Computed values

| formula | symmetry | system | method | result |
|---|---|---|---|---|
| Ti4CoSe8 | C2/m, #12 | - | HSE06 | net magnetic moment μ 0.1 μB per atom |
| La2Lu2SiGeO | Cmmm | - | SevenNet-l3i5 (machine-learned potential) | compression modulus 95 GPa |
| FeCo3Al2 | P4/mmm, #123 | uniaxial strain ε = -0.5% along [001] | PBEsol+DMFT | largest long-lived d-shell local moment in the paramagnetic state 2.510 μB; highest instantaneous on-site magnetic moment of the d electrons 2.739 μB |
| In5BP4Sb2 | Pm, #6 | - | PET-OMAD-S (machine-learned potential) | Debye temperature from elastic wave velocities 266.0 K |